Calculated properties

compound & symmetry & case & method & remark & ΔE_sub [eV] \\
\hline
hexagonal ScOsGe & P-62m & As(Ge) (next to 6 Os and 3 Sc), 1 in 9 & LAK & doubtful: it includes the strain energy of another functional's geometry & 0.2 \\
InAl5As6 & C2 & Cd substituting for In, 1 in 4 & r²SCAN+SOC & doubtful: it includes the strain energy of another functional's geometry & 1.1 \\
Cu3AsS4 & I-42m & Rh substituting for As, 1 in 4 & PBEsol & - & -0.3 \\
MgCe2Si2 & P4/mbm & Li substituting for Mg, 1 in 6 & PBEsol & - & 0.3 \\
monoclinic Ga3Al5N7As & Cm & Zn(Ga) (site 1 of 3), 1 in 6 & r2SCAN & - & 0.0 \\
tetragonal Sc4Ge2Sb & I-42d & Bi(Sb), 1 in 4 & r²SCAN+SOC & doubtful: it includes the strain energy of another functional's geometry & 0.8 \\
tetragonal CaCu2Zn2 & I4/mmm & Ag(Zn), 1 in 10 & vdW-DF & - & 0.3 \\
orthorhombic ordered Hf0.5Ti0.5Nb3 & Cmmm & W(Nb) (next to 2 Hf, 10 Nb and 2 Ti), 1 in 24 & r2SCAN & - & 0.0 \\
orthorhombic AlBNP & Pmc21 & Ga(B), 1 in 8 & OFR2 & doubtful: it includes the strain energy of another functional's geometry & 0.3 \\
tetragonal Pt & I4/mmm & Be(Pt), 1 in 36 & PBEsol & - & -1.2 \\
trigonal CdSb2O6 & P-31m & Sn(Sb), 1 in 6 & LDA & doubtful: it includes the strain energy of another functional's geometry & 1.6 \\
Zn3Sb2 & P-1 & Te substituting for Sb (site 2 of 2), 1 in 12 & vdW-DF3-opt1 & doubtful: it includes the strain energy of another functional's geometry & 0.1 \\
cubic SiC2N4 & Pn-3m & Cd(Si), 1 in 4 & LDA & doubtful: it includes the strain energy of another functional's geometry & 6.5 \\
2H ε-GaSe & - & Rh(Ga) (site 1 of 2), 1 in 16 & rVV10 & doubtful & 1.7 \\
rhombohedral CuHfNS & R-3m & I(S), 1 in 8 & r2SCAN & - & 2.3 \\
tetragonal Ca2RhAgN & P4/mmm & Cd(Ca), 1 in 12 & TM & doubtful: it includes the strain energy of another functional's geometry & 1.8 \\
trigonal Yb3Si5 & P31m & In(Si) (3-fold site), 1 in 15 & optB86b-vdW & doubtful: it includes the strain energy of another functional's geometry & 0.8 \\
triclinic TaW3S7Te & P1 & Br(S) (site 3 of 7), 1 in 14 & MACE-MPA-0 (machine-learned potential) & doubtful: it includes the strain energy of another functional's geometry & 0.7 \\
trirutile NiTa2O6 & - & Mn(Ta), 1 in 8 & r2SCAN & - & 5.7 \\
tetragonal Hf4ZnGa & P4/mcc & Si(Ga), 1 in 4 & PBEsol & - & -1.0 \\
tetragonal PtPd2Al & I4/mcm & Ga(Pt), 1 in 8 & r2SCAN & - & -0.6 \\
rhombohedral As2Te3 & - & Lu(Te) (3-fold site), 1 in 21 & r²SCAN+D3(BJ) & - & -1.7 \\
monoclinic ordered Mg0.25Zn0.75O & Cc & Ga(Zn) (site 3 of 3), 1 in 12 & SevenNet-l3i5+D3(BJ) (machine-learned potential) & - & -0.4 \\
La2Pt4NiGa3 & C222 & Si substituting for Ga (5-fold site), 1 in 9 & r²SCAN+SOC & doubtful: it includes the strain energy of another functional's geometry & -0.5 \\
orthorhombic Ta2NbMoS8 & Pmm2 & Te(S) (next to 2 Mo and 1 Ta), 1 in 16 & LDA & doubtful: it includes the strain energy of another functional's geometry & 1.2 \\
tetragonal Pd5AuIn4 & P4/mmm & Cu(Au), 1 in 4 & GAM & doubtful: it includes the strain energy of another functional's geometry & 0.2 \\
monoclinic In2Ti2O7 & C2/m & P(O) (2-fold site), 1 in 21 & SOGGA11 & doubtful: it includes the strain energy of another functional's geometry & 6.4 \\
tetragonal Ga2Se2Te & I41md & Ag(Ga), 1 in 12 & PET-OMat-S (machine-learned potential) & - & 2.1 \\
trigonal Ga4Al2AsSb5 & P3m1 & Sn(Sb) (site 3 of 5), 1 in 20 & LDA & doubtful: it includes the strain energy of another functional's geometry & 0.9 \\
BaCuZnAl & R3m & Ge substituting for Al, 1 in 8 & PBEsol & - & -0.2 \\
hexagonal CaHSBr & P63mc & Se(Br), 1 in 18 & LDA & doubtful: it includes the strain energy of another functional's geometry & 3.1 \\
ScZrRuIr & F-43m & W substituting for Sc, 1 in 8 & mBEEF & doubtful: it includes the strain energy of another functional's geometry & 3.4 \\